DFT results

cubic IrAl [Pm-3m, no. 221], germanium at the aluminum position | optB86b-vdW on r2SCAN geometries (remark: not checked against measurements) | solution energy of Ge relative to bulk Ge and bulk Al: 2.55 eV
monoclinic ZrO2 [P21/c], La on Zr's site next to a vacancy of O, charge -2, spin 1/2, on the O site with 3 Zr at a mean 2.09 Å, about C1 symmetry, nucleus: O with 4 Zr at 2.11 to 2.46 Å, 2.46 Å from the atom with the most spin | r2SCAN on HSE06 geometries | eQV_zz/h at the ¹⁷O nucleus: -0.89 MHz | site spin magnetisation (Voronoi-cell integration): 0.011 electrons
splitting of surface-bound HI into hydrogen and iodine adatoms on the (0001) face of ruthenium precovered with 6.9 chlorine atoms per square nanometer, supercell area of 1.02 nm² | rev-vdW-DF2 (remark: this method missed its lab check on clean surfaces' barriers; any barrier to entering the layer is left out) | energy of the activated complex relative to the reactant in the gas phase: -0.11 eV
MoSi2, large monolayer island on the (110) surface, C11b, no reconstruction, 2D Wulff shape at T = 0 K from [1-10], [1-11], [3-31] and [001] steps | r2SCAN+rVV10 on rescaled PBEsol geometries (remark: this method missed its lab check; not converged with the slab's thickness or the k-mesh) | ratio of maximum to minimum island width: 2.04 | total length of steps along [1-10], normalized to the island perimeter: 56 % | total length of steps along [1-11], normalized to the island perimeter: 44 % | total length of steps along [3-31], normalized to the island perimeter: 0.0 % | total length of steps along [001], normalized to the island perimeter: 0.0 %
hydroxylated bixbyite In2O3(111) surface with 3.4 bridging OH groups per nm², O atom (in C2H5O; bonded to C, and to 2 In of the surface) of the adsorbed product of the step OH* + EtOH → OEt* + H2O, areal coverage of 0.56 per square nanometer | r2SCAN ΔSCF on r2SCAN+rVV10 geometries (remark: not checked against measurements; the product may have lower forms) | O 1s CLS vs. O bonded to H and C in gas-phase ethanol: -3.78 eV | initial-state part of the O 1s shift (relative to O bonded to H and C in gaseous EtOH): -0.93 eV | final-state (screening) part of the O 1s shift (relative to O bonded to H and C in gaseous EtOH): -2.85 eV
substitutional nitrogen (N_O) near the interface in an amorphous Al2O3-on-InGa3Zn2O8 stack, both layers amorphous, interface 1, depth 1.1 Å into a-InGa3Zn2O8, CN(Ga) = 2, CN(In) = 1 | DFT-r2SCAN (remark: one site in one model; a metastable level in HSE06; the glass itself may hold the carrier; the same calculation in HSE06 missed its lab check) | (0/-1) charge transition level above the VBM of amorphous InGa3Zn2O8: 0.73 eV
Ni(tmeda)Cl2 + F → Ni(CH3N(CH2)CH2CH2N(CH3)CH3)Cl2 + HF in the gas phase, tmeda: tetramethylethylenediamine | PBE0-D3(BJ)//ωB97X-D3(BJ) (remark: the same calculation in ωB97M-V missed its lab check on activation energies; spin-contaminated; part of the path wasn't followed, so the barrier may be higher) | ΔH‡ (298 K, doublet path, vs. separated reactants): -64.2 kJ/mol
TiN(111), with a full layer of NH in the places of the next N, B atom (in BCl2; bonded to 2 Cl, and to N of the surface) of the adsorbed product of the step N-H* + BCl3 → N-BCl2* + HCl, coverage 1.08 per nm² | PBEsol ΔSCF on r2SCAN+rVV10 geometries (remark: its lab check passed, but had no case like this; an idealized termination; the product may have lower forms) | B 1s BE (vs. E_F, one-point calibration to experiment): 191.50 eV